First-principles data

With r2SCAN, we obtain for O5PTa in Pnma a Bader volume averaged over Ta sites of 8.9 Å3, a Bader volume averaged over P sites of 2.7 Å3 and a Bader volume averaged over O sites of 16.5 Å3.
With r2SCAN, we obtain for Ba2CeO6Y in P21/c a Bader volume averaged over Ba sites of 24.1 Å3, a Bader volume averaged over Ce sites of 15.1 Å3, a Bader volume averaged over Y sites of 12.2 Å3 and a Bader volume averaged over O sites of 15.4 Å3.
With r2SCAN, we obtain for Co5P2Y in Immm a Bader volume averaged over Y sites of 13.6 Å3, a Bader volume averaged over Co sites of 11.6 Å3 and a Bader volume averaged over P sites of 14.1 Å3.
Calculations on CsRb2BiCl6 in P21/c with r2SCAN+rVV10 yield a Bader volume averaged over Cs sites of 38.7 Å3, a Bader volume averaged over Rb sites of 28.8 Å3, a Bader volume averaged over Bi sites of 20.2 Å3 and a Bader volume averaged over Cl sites of 36.7 Å3.
Calculations on Ag3P7Sn in P21/m with r2SCAN yield a Bader volume averaged over Ag sites of 20.6 Å3, a Bader volume averaged over Sn sites of 20.8 Å3 and a Bader volume averaged over P sites of 19.8 Å3.
With r2SCAN, we obtain for CuF6Na2 in P21/c a Bader volume averaged over Na sites of 8.3 Å3, a Bader volume averaged over Cu sites of 6.3 Å3 and a Bader volume averaged over F sites of 15.0 Å3.
With r2SCAN+rVV10, we obtain for antifluorite ORb2 a Bader volume averaged over Rb sites of 26.3 Å3 and a Bader volume averaged over O sites of 21.6 Å3.
With r2SCAN, we obtain for CuLa2Pd in Amm2 a Bader volume averaged over La sites of 25.0 Å3, a Bader volume averaged over Pd sites of 28.1 Å3 and a Bader volume averaged over Cu sites of 24.0 Å3.